DFT results

With PBEsol, we obtain for YTiCu₃Pd₃ (space group Pm, #6) a N(E) within ~0.4 eV of E_F of 0.564 states/eV per atom.